Computed values

| crystal | space group | system | theory | remark | specific surface energy [J m-2] |
|---|---|---|---|---|---|
| Ca4PBr5 | C2/m | (010) surface, 4.2 Å film | DFT (LDA) | doubtful: it includes the strain energy of another functional's geometry | 0.46 |